DFT results

According to HSE12, the (010) surface of Ta2Se3 in P21/m (10.1 Å film) has a calculated smallest direct gap of 0.690 eV.
At the HSE level, NbFrF6 in #148 shows a calculated smallest direct gap of 7.635 eV.
According to r²SCAN, the (110) surface of Cu2HgSiSe2Te2 in Fmm2 (5.9 Å film) has a calculated smallest direct gap of 0.444 eV.
At the HSE06@PBE level, AgF2H(11-20) in #166 (7.4-Å-thick slab) shows a calculated smallest direct gap of 3.967 eV.
According to HISS, TiZrThO6(0 1 0) in #8 (7.8-Å-thick slab) has a calculated smallest direct gap of 5.878 eV.
According to vdW-DF2, the (001) surface of YAgSnTe3 in P21/m (9.4 Å film) has a calculated smallest direct gap of 1.337 eV.
At the HSE12s level, Ca2NH(0 0 1) in #227 (12.5-Å-thick slab) shows a calculated smallest direct gap of 2.262 eV.
According to BEEF-vdW, Ta2BaO6(11-20) in #162 (10.7-Å-thick slab) has a calculated smallest direct gap of 4.109 eV. In the lab, bulk Ta2BaO6 (tetragonal, P4/mbm) shows a band gap of 3.8 eV.
At the HSE level, ZrLaTe3(1 1 0) in #12 (7.8-Å-thick slab) shows a calculated smallest direct gap of 0.531 eV.
At the GAM level, SnPbSSe(0 1 0) in #8 (10.6-Å-thick slab) shows a calculated smallest direct gap of 1.077 eV.
According to N12-SX, the (100) surface of BiGaO3 in Pnma (8.4 Å film) has a calculated smallest direct gap of 3.674 eV.
According to r²SCAN, Al2InNAs2(11-20) in #156 (3.9-Å-thick slab) has a calculated smallest direct gap of 2.003 eV.
At the HSE level, BiMgCs(1 0 0) in #129 (5.0-Å-thick slab) shows a calculated smallest direct gap of 1.342 eV.
At the HSE level, AuFrI2Cl in #139 shows a calculated smallest direct gap of 1.351 eV.
At the HSEsol level, CdCa2AsSb(1 0 0) in #36 (4.4-Å-thick slab) shows a calculated smallest direct gap of 0.845 eV.
At the HISS level, PbRa2TeO6 in #225 shows a calculated smallest direct gap of 4.661 eV and a hole mass (harmonic mean over directions) of 0.540 m_e.
According to HSEsol, TiHf2Mg3N6(1 0 0) in #12 (19.8-Å-thick slab) has a calculated smallest direct gap of 1.873 eV.
According to GW (G0W0@PBEsol), a sheet of TeO3 in C2/m (1 layer) has a calculated smallest direct gap of 6.445 eV.
According to sX-LDA, the (11-20) surface of GaAl3AsSb3 in P3m1 (4.3 Å film) has a calculated smallest direct gap of 1.998 eV.
According to HSE12, a film with its surfaces parallel to the (100) planes of ordered Mg0.25Zn0.75O (thickness ≈ 11 Å, Cd substituted for the outermost Zn) has a calculated smallest direct gap of 2.938 eV.
At the HSE12s level, the (001) surface of CdHgTe2 in Pnma (12.0 Å film) shows a calculated smallest direct gap of 1.495 eV.
According to HISS, GeSi2(1 1 0) in #141 (8.3 Å layer with hydrogen surface passivation) has a calculated smallest direct gap of 2.395 eV.
At the HSE06+D3 level, a free-standing 2D crystal of ordered Sr0.5Ca0.5I2 in #10 (layer count 1) shows a calculated smallest direct gap of 5.154 eV and a hole mass (harmonic mean over directions) of 0.658 m_e.
At the MS2 level, Fr2ThI6 in P-3m1 shows a calculated smallest direct gap of 3.430 eV.